Calculations on the (100) facet of tetragonal V4Ga2N (I4_1/amd, tetragonal) with r2SCAN meta-GGA yield a surface energy of 1.78 J/m2.

Calculations on the (110) surface of Ti2SnO6 (P42/mnm) with r²SCAN+rVV10 yield a surface energy of 0.99 J/m2.

Calculations on the (114) facet of tetragonal TaMn3Pt12 (P4/mmm, tetragonal) with r2SCAN meta-GGA yield a surface energy of 1.88 J/m2.

Calculations on the (001) facet of orthorhombic Cu2SnTeS2 (Cmc2_1, orthorhombic) with r2SCAN meta-GGA yield a surface energy of 0.28 J/m2.

Calculations on the (001) facet of triclinic BiCuS (P1, triclinic) with r2SCAN meta-GGA yield a surface energy of 0.29 J/m2.

Calculations on the (111) facet of cubic WRu2Be (Fm-3m, cubic) with r2SCAN meta-GGA yield a surface energy of 3.41 J/m2.

Calculations on the (11-2) facet of monoclinic In5Sn2Bi5 (C2/m, monoclinic) with r²SCAN+rVV10 yield a surface energy of 0.48 J/m2.

Calculations on the (010) facet of orthorhombic ScSi3 (Cmcm, orthorhombic) with r2SCAN meta-GGA yield a surface energy of 1.35 J/m2.